First-principles data

Q: What does PBEsol give for B2CdO4 [Cccm] (-1.6% uniaxial strain parallel to [100])?
A: The energy relative to the unstrained cell is 3.364 meV/atom and the uniaxial stress, positive in tension is -7.188 GPa.

Task: estimate the PET-MAD-S 1.6 (machine-learned potential) result for Al5As4In2Sb3 [R3m].
Answer: formation energy -0.4 eV per atom